First-principles data

* encounter complex of NiCl2 and CH3CH2I en route to the oxidative-addition product Ni(C2H5)Cl2I in the gas phase, triplet spin state: PW6B95-D3(BJ)//ωB97X-D3(BJ) (remark: not checked against measurements) relative enthalpy ΔH at 298 K (isolated reactants taken as zero) -70.1 kJ/mol